Simulation summary

## Zn2TeSe in P-4m2
HSE06 with spin-orbit coupling results
E_g,dir − E_g (HSE06+SOC): 0.00 eV
SOC-induced band gap narrowing (HSE06): 0.26 eV

## Mg2SnSiP4 in I-4
HSE06 with spin-orbit coupling results
E_g,dir − E_g (HSE06+SOC): 0.00 eV
SOC-induced band gap narrowing (HSE06): 0.01 eV

## Cd4TeSe3 in Pmm2
HSE06 with spin-orbit coupling results
E_g,dir − E_g (HSE06+SOC): 0.00 eV
SOC-induced band gap narrowing (HSE06): 0.15 eV

## MgSnSb2 in I-42d
HSE06 with spin-orbit coupling results
E_g,dir − E_g (HSE06+SOC): 0.00 eV
SOC-induced band gap narrowing (HSE06): 0.22 eV

## Cu2ZnGeTe2S2 in Pmn2_1
HSE06 with spin-orbit coupling results
E_g,dir − E_g (HSE06+SOC): 0.13 eV
SOC-induced band gap narrowing (HSE06): 0.07 eV

## Ag2Ga2TeSe3 in C2
HSE06 with spin-orbit coupling results
E_g,dir − E_g (HSE06+SOC): 0.00 eV
SOC-induced band gap narrowing (HSE06): 0.11 eV

## Cu2InAlSe2S2 in P1
HSE06 with spin-orbit coupling results
E_g,dir − E_g (HSE06+SOC): 0.00 eV
SOC-induced band gap narrowing (HSE06): 0.02 eV

## orthorhombic bismuth metasilicate in Cmc2_1
HSE06 with spin-orbit coupling results
E_g,dir − E_g (HSE06+SOC): 0.06 eV
SOC-induced band gap narrowing (HSE06): 0.34 eV

## LaNbO3(TeO3) in P-1
HSE06 with spin-orbit coupling results
E_g,dir − E_g (HSE06+SOC): 0.04 eV
SOC-induced band gap narrowing (HSE06): 0.03 eV

## PbTeSe3 in Pnma
HSE06 with spin-orbit coupling results
E_g,dir − E_g (HSE06+SOC): 0.09 eV
SOC-induced band gap narrowing (HSE06): 0.18 eV

## TlAuTe3 in C2/c
HSE06 with spin-orbit coupling results
E_g,dir − E_g (HSE06+SOC): 0.32 eV
SOC-induced band gap narrowing (HSE06): 0.14 eV

## ZnInON in P3m1
HSE06 with spin-orbit coupling results
E_g,dir − E_g (HSE06+SOC): 0.00 eV
SOC-induced band gap narrowing (HSE06): 0.01 eV

## BeCdSn2As4 in I-4
HSE06 with spin-orbit coupling results
E_g,dir − E_g (HSE06+SOC): 0.00 eV
SOC-induced band gap narrowing (HSE06): 0.12 eV

## antimony(III) telluride in R-3m
HSE06 with spin-orbit coupling results
E_g,dir − E_g (HSE06+SOC): 0.03 eV
SOC-induced band gap narrowing (HSE06): 0.04 eV

## Pb3CdSe4 in R-3m
HSE06 with spin-orbit coupling results
E_g,dir − E_g (HSE06+SOC): 0.00 eV
SOC-induced band gap narrowing (HSE06): 0.44 eV

## stannite Cu2ZnSiTe4 in I-42m
HSE06 with spin-orbit coupling results
E_g,dir − E_g (HSE06+SOC): 0.11 eV
SOC-induced band gap narrowing (HSE06): 0.23 eV

## NaBi3Se5 in C2/m
HSE06 with spin-orbit coupling results
E_g,dir − E_g (HSE06+SOC): 0.03 eV
SOC-induced band gap narrowing (HSE06): 0.72 eV

## Tl2ZnSnS4 in I-42m
HSE06 with spin-orbit coupling results
E_g,dir − E_g (HSE06+SOC): 0.00 eV
SOC-induced band gap narrowing (HSE06): 0.21 eV

## chalcopyrite MgSnP2
HSE06 with spin-orbit coupling results
E_g,dir − E_g (HSE06+SOC): 0.00 eV
SOC-induced band gap narrowing (HSE06): 0.01 eV

## Cu2CdGeTe4 in I-42m
HSE06 with spin-orbit coupling results
E_g,dir − E_g (HSE06+SOC): 0.04 eV
SOC-induced band gap narrowing (HSE06): 0.23 eV

## Bi2TiO5 in Cmc2_1
HSE06 with spin-orbit coupling results
E_g,dir − E_g (HSE06+SOC): 0.06 eV
SOC-induced band gap narrowing (HSE06): 0.32 eV

## BiSbTe3 in P2/m
HSE06 with spin-orbit coupling results
E_g,dir − E_g (HSE06+SOC): 0.04 eV
SOC-induced band gap narrowing (HSE06): 0.49 eV

## cubic antiperovskite Ca3GeO
HSE06 with spin-orbit coupling results
E_g,dir − E_g (HSE06+SOC): 0.00 eV
SOC-induced band gap narrowing (HSE06): 0.06 eV

## CaPb3Te4 in Cmmm
HSE06 with spin-orbit coupling results
E_g,dir − E_g (HSE06+SOC): 0.02 eV
SOC-induced band gap narrowing (HSE06): 1.03 eV